With DFT (PBEsol), we obtain for the potassium silver fluoride K$_{3}$AgF$_{4}$ [P6$_{3}$/mmc, no. 194] (remark: doubtful: the cell and its end members may not have kept one structure) a formation energy referenced to the P63/mmc phases of AgF and KF of 34.08 meV/atom.